DFT results

According to MS-B86bl, V3SiC (space group Cmcm) has a density of states within about 0.4 eV of the Fermi energy of 0.587 states/eV per atom.
According to HSE12s, Sn_Ni (4-fold site) in Ni₅CuSe₈ (space group F4̄3m) (with 20% tin) has a density of states within about 0.4 eV of the Fermi energy of 0.469 states/eV per atom.
At the r2SCAN-L level, B_N (site 4 of 4) in Nb₄Ta₃N₇ (space group I4/mmm) (with 7.14% boron) shows a density of states within about 0.4 eV of the Fermi energy of 0.408 states/eV per atom.
According to MS-PBEl, SnCo₅Fe₃Ta₃ (space group Cm) has a density of states within about 0.4 eV of the Fermi energy of 0.849 states/eV per atom, a DOS spin polarization near EF of -27.31 % and a maximum atom-resolved spin moment of 2.108 Bohr magnetons.